Calculations on tetragonal Cu3Mn4As4(1 0 1) (space group I-42m) with the study of adsorption in BEEF-vdW (on RPBE's structures) yield a BEEF-vdW uncertainty in the adsorption energy of CH3 of 0.20 eV.